crystal & space group & theory & remark & longitudinal sound speed in the polycrystalline material [km/s] & transverse sound velocity vt of the polycrystalline aggregate [km/s] & elastic Debye temperature θD [K] \\
\hline
Sr2Lu2Cu2Se3S3 & Cm, No. 8 & HSE03 & - & 3.919 & 2.166 & 253.8 \\
MoZnB4 & Immm, No. 71 & PBEsol & - & 7.933 & 4.277 & 690.8 \\
IrSb2 & Fm-3m, No. 225 & MACE-MPA-0 (machine-learned potential) & - & 3.897 & 1.832 & 216.9 \\
Ba4TlIn3Sb4 & Cm, No. 8 & r2SCAN & - & 3.142 & 1.817 & 178.3 \\
Ag2Al2TeSe3 & C2, No. 5 & PBEsol & - & 3.971 & 1.856 & 211.6 \\
Mn2CoIn & P4mm, No. 99 & PBEsol & doubtful & 5.089 & 2.826 & 398.0 \\
LaY3C8 & Immm & HSE06 & - & 6.052 & 3.107 & 423.5 \\
MgTiRhAl & F-43m & PET-OMat-S+D3(BJ) (machine-learned potential) & - & 6.375 & 3.479 & 471.1 \\
Cs2SnCl4IBr & I4mm, No. 107 & PBEsol & - & 2.175 & 1.223 & 125.2 \\
LiAgGa2Se4 & I-4 & PBEsol & - & 3.782 & 1.896 & 220.7 \\
In4Al2AsPSb4 & C2, No. 5 & SevenNet-0+D3(BJ) (machine-learned potential) & - & 3.656 & 1.659 & 179.3 \\
TiCrRu5Ir & Amm2, No. 38 & PBEsol & - & 6.372 & 3.501 & 488.7 \\
ZrV2CN2 & Imm2, No. 44 & PBEsol & - & 8.515 & 4.707 & 728.5 \\
half-Heusler ScPtSn & - & PET-OMAD-S (machine-learned potential) & - & 3.838 & 1.460 & 178.3 \\
Mo6GaGe & Pm-3, No. 200 & PBEsol & - & 6.511 & 3.585 & 484.3 \\
RhCuAg3 & Cm & PBEsol & - & 4.366 & 1.971 & 268.4 \\